{"compound": "SnPbGe2Te6", "space_group": "P312", "method": "PET-MAD-S 1.6 (machine-learned potential)", "remark": "doubtful: it includes the strain energy of another functional's geometry", "ΔE_mix vs. P-31m SnGeTe3 and P-31m PbGeTe3 [meV per atom]": -15.89}